[r²SCAN] Pt4Bi3SbSe4 (space group Cm): energy of mixing from PtSbSe and PtBiSe in the Pmn21 structure = -3.942 meV/atom